a Si dangling bond (backed by three Si) with B in place of the Si near the interface of HfSiO4 on Si(001) (0.6 Å into the Si from interface 2, the lower (001) face of Si against HfSiO4) was studied in r2SCAN meta-GGA (remark: one site in one model; shallow levels aren't counted), where its equilibrium trap charge state with E_F at E_v of Si equals 0.00 e and its equilibrium charge state at E_F = E_C in Si equals -1 e.
N-for-Si substitution near the Si4O5N2/Si(001) interface (z = 2.1 Å into Si, with z = 0 at interface 1) was studied in r2SCAN meta-GGA (remark: one site in one model; shallow levels aren't counted; includes a wider rearrangement of the stack), where its equilibrium trap charge state with E_F at E_v of Si equals 1 e and its equilibrium charge state at E_F = E_C in Si equals 0.00 e.
a complex of hydrogen with silicon-site gold close to where SiO2 meets (001)-oriented Si (z = 3.6 Å into Si, with z = 0 at interface 1) was studied in TASK (remark: one site in one model; shallow levels aren't counted), where its equilibrium trap charge state with E_F at E_v of Si equals 0.00 e and its equilibrium charge state at E_F = E_C in Si equals -1 e.